HSE06-D3(BJ)//r²SCAN+rVV10 run on Si(100)-(2×1), with one Cl on each dimer atom, etch step (*O)(*Si)(*SiCl)SiCl + HCl(g) → (*Si)(*SiCl)SiCl2···*OH (HCl adding across the Si-O back bond; O inserted in one of its back bonds), 1.18 nm² cell (remark: not checked against measurements) finished: adsorption energy before reaction (negative if bound) = -0.17 eV, reaction energy (from the separated reactants to the product) = 1.09 eV, reaction energy (from the separated reactants to the product, at the best site found) = 0.92 eV
r²SCAN-D4//ωB97X-D3(BJ) run on gaseous Ba(OH), name: hydroxobarium (remark: not checked against measurements) finished: vertical ionization energy = 4.47 eV, adiabatic ionization energy = 4.43 eV, vertical electron affinity = 0.51 eV, adiabatic electron affinity = 0.53 eV, anion vertical detachment energy = 0.54 eV
transition-state theory on optB88-vdW//r²SCAN+rVV10 (no better than guessing on published processes) run on bare W(110) surface relative to amorphous SiO₂ with 4.1 OH nm⁻², initial uptake of HfI4 after the inhibitor acetylacetone (enol) (100 Pa; a layer with a one-molecule gap in each cell wherever it stays), precursor at 10 Pa (remark: r2SCAN+rVV10 missed its lab check on sticking probabilities; first steps on ideal surfaces, not a film's selectivity; one patch of a glass that a learned potential made; the reference surface relaxed to a lower form; the slab has a lower form; this approach missed its lab check on selectivity; uptake on W(110) may be too high) finished: log10 of the uptake rate on W(110) over that on SiO2 (150 °C) = 0.0, log10 of the uptake rate on W(110) over that on SiO2 (250 °C) = 0.0, log10 of the uptake rate on W(110) over that on SiO2 (350 °C) = 0.0
LC-ωPBE-D3(BJ)/SMD//B3LYP-D4 run on wet-etch step in which aqueous HF₂⁻ cleaves Si(OH)₃-H at the Si-H bond, 3 further explicit waters, etchant at 1 mol/L, associative path (remark: this method missed its lab check; the change with temperature is unreliable) finished: log10 of the Eyring rate per bond in s⁻¹ (80 °C, 1 mol/L of etchant) = 1.9